Computed values

formula; case; theory; net spin on all the O atoms [electrons]; net spin on all the Tc atoms [electrons]; net spin on all the Zr atoms [electrons]
baddeleyite (zirconia); Tc_Zr defect, charge +1, spin 1, about C1 symmetry; HSE06 hybrid DFT; 0.36; 1.61; 0.03